Computed values

Compound  Space group  System  Theory  Remark  Result
aqueous conversion of [Ce(NO2)(H2O)7]²⁺ (distorted capped square antiprismatic, doublet, ligand bound by 2 O) to [Ce(NO2)(H2O)8]²⁺ (capped square antiprismatic, doublet, ligand bound by 1 O)  -  balanced by liquid water; ligand, in any protonation state: nitrite  ωB97M-V/SMD//B3LYP-D4 with no outer waters  not checked against measurements  standard Gibbs energy change at 25 °C 15.7 kJ/mol
cyclo[C(CH2CH3)CH2CH2CHCH]* → EtCpH* + H* on Ir(100)  -  EtCpH: 1-ethylcyclopentadiene  harmonic transition-state theory on RPBE//rev-vdW-DF2  -  log10 of the forward rate constant in s⁻¹ (200 °C) 11.8; log10 of the forward rate constant in s⁻¹ (300 °C) 12.0; log10 of the forward rate constant in s⁻¹ (400 °C) 12.2; log10 of the backward rate constant in s⁻¹ (300 °C, per site at unit coverages) 4.9
initially clean m-ZrO2(001) after O → 2 Cl exchange at 0.9 O/nm² (rearranged structure)  -  simulation cell with a 1.07 nm² cross-section parallel to the surface  r2SCAN+rVV10  -  shift of the vacuum level from the unmodified surface (against the potential deep in the slab) 0.31 eV
one He atom on isolated single-sheet h-BN with a divacancy defect  -  at the saddle point for passage through the sheet  rev-vdW-DF2 on r2SCAN+rVV10 geometries  -  size of the largest atomic moment that opposes the main one (in its PAW sphere) 0.61 μB; size of the largest atomic moment (in its PAW sphere) 0.61 μB
InGaZnO4 (indium gallium zinc oxide)  P2/m  defect pair of a fluorine-for-oxygen substitution and a fluorine interstitial, cation-ordered cell, O site with 2 Ga + 2 Zn neighbours and average bond length 1.99 Å, M = 1 μB at charge +1, M = 0 μB at charge 0  DD-r2SCAN  such barriers missed their lab check, and real ones can be far lower  classical capture barrier from the configuration-coordinate curves (electron capture at charge +1) 0.22 eV
GaAl3P4  P-43m  cerium-for-aluminum substitution, chemically ordered alloy  HSE06  less sure for a partly filled d or f shell; a charge may not be stable; not checked against measurements  transition level above valence band (+1/0) 0.06 eV; transition level below conduction band (+1/0) 2.25 eV
amorphous Si2N2O surface with 1.7 NH2/nm², 3.4 OH/nm² and 3.4 NH/nm²  -  etch step (*N)(*O)2Si(NH2) + HCl(g) → (*N)(*O)SiCl(NH2) + *OH (HCl breaking the Si-O back bond), Si site, starting coordination 2 O (1.63, 1.64 Å) + 2 N (1.71, 1.72 Å), rupture of the 1.63 Å bond, lateral cell area 1.18 nm²  HSE06-D3(BJ)//r2SCAN+rVV10  not checked against measurements; its edge-sharing tetrahedra may be unusually reactive; one patch of a glass that a learned potential made; one site of one small amorphous model; the surface is metastable, as it has a lower form  reaction energy (from the separated reactants to the product) 0.16 eV
hydroxylated β-Ga2O3(010) surface with 5.8 terminal and 5.8 bridging OH groups per nm²  -  O atom (in HO2; bonded to H and O) of the adsorbed product of the step OH* + H2O2 → OOH* + H2O, surface coverage 0.73 nm⁻²  PBEsol ΔSCF on r2SCAN+rVV10 geometries  its lab check passed, but had no case like this; the product may have lower forms; less sure, as electrons probably drifted into a level that the hole pulls down  core-level O 1s binding energy (from the vacuum level of the adsorbate-free surface, calibrated to one measured line) 538.73 eV; core-level O 1s binding-energy shift (relative to the substrate's own line) 2.96 eV
a-Ga-Zn-O (cation ratio Ga:Zn = 5:1)  -  O atom (neighbours Ga at 1.77 Å (which has 4 O), Ga at 1.79 Å (4 O); 2.09 Å from the defect) at an O vacancy (charge +2; the missing O was bonded to 3 Ga; nearest metals Ga at 1.6 Å, Ga at 2.2 Å, Ga at 2.6 Å, Ga at 3.3 Å and Ga at 3.4 Å), 1 eV smearing, energy calibration from the experimental ZnO peak position  LAK with a full core hole on r2SCAN geometries  such values missed their lab check; a learned potential made the glass; includes a lasting rearrangement of the glass  onset of the O K-edge absorption (where the cross-section reaches 0.25 Mb) 531.43 eV; centroid of the O K-edge absorption (over 528 to 548 eV) 538.23 eV; peak energy of the O K-edge absorption (the only peak) 534.1 eV
wurtzite aluminium nitride  P6_3mc  defect pair of a calcium-for-aluminum substitution and a hydrogen interstitial, charge state -1, total spin 1/2, point group approx. Cs  HSE06  this charge is never the stable one  net spin on all the Al atoms 0.07 electrons; net spin on all the Ca atoms 0.00 electrons; net spin on all the H atoms 0.51 electrons; net spin on all the N atoms 0.43 electrons
amorphous multicomponent oxide with In, Ga and Zn cations in a mole ratio of 3:2:1  -  In atom (neighbours O at 2.07, 2.16, 2.18, 2.29, 2.30 and 2.33 Å; nearest metal In at 3.29 Å), pristine, quenched model 6  LAK ΔSCF on r2SCAN geometries  not checked against measurements; a learned potential made the glass  core-level In 3d binding-energy shift (relative to its element's mean in the defect-free film) -0.09 eV
amorphous multicomponent oxide with In, Ga and Zn cations in a mole ratio of 2:3:1  -  O atom (bonded to 1 In and 2 Ga; 2.70 Å from the defect) at an O vacancy holding one H (charge +1; as H on metal; the missing O was bonded to 2 In and 2 Ga; nearest metals Ga at 1.9 Å, In at 2.3 Å, Ga at 2.5 Å, In at 2.8 Å and Ga at 3.6 Å)  r2SCAN  such values missed their lab check; a learned potential made the glass  quadrupole coupling C_Q of ¹⁷O 3.41 MHz; field-gradient asymmetry η 0.56
a (001) superlattice of anatase TiO2 and GeO2  -  5 and 1 cation planes in turn, stress-free, space group I-4m2, the ideal anatase cell's axes a ≤ b, single domain at 0 K and fixed strain  PBEsol  the same calculation in r2SCAN+rVV10 missed its lab check  mean static permittivity 35.7; static permittivity normal to the layers 20.8; static permittivity along a 43.2; static permittivity along b 43.2; static permittivity along c 20.8
Al(CH3CH(CH2)CH3)3* on Al-terminated Ni2Al3(10-11)  -  -  r2SCAN+rVV10//rev-vdW-DF2  the same calculation in rev-vdW-DF2 missed its lab check on binding energies; some starts fell apart, so it may be short-lived  harmonic free energy of adsorption at 10 Pa (200 °C) -0.14 eV; harmonic free energy of adsorption at 10 Pa (300 °C) 0.15 eV; harmonic free energy of adsorption at 10 Pa (400 °C) 0.45 eV
chd* → cyclo[CH2CHCHCHCHCH]* + H* on Mo(110) with 1.7 C6H6 nm⁻² preadsorbed  -  1.75 nm² cell, chd: 1,3-cyclohexadiene  RPBE//rev-vdW-DF2  the clean surface's cell may differ in width  energy of the transition state less that on the clean surface, both relative to the gas 0.44 eV
alpha-Al2O3  R-3c  Si on Al's site next to Zr on Al's site, charge +1, spin 1/2, about C1 symmetry, nucleus: Al with 6 O at 1.84 to 1.98 Å, 3.57 Å from the atom with the most spin  DD-PBE0 on HSE06 geometries  this charge is never the stable one; the sign means little, as η is near 1  quadrupole coupling eQVzz/h of ²⁷Al -2.64 MHz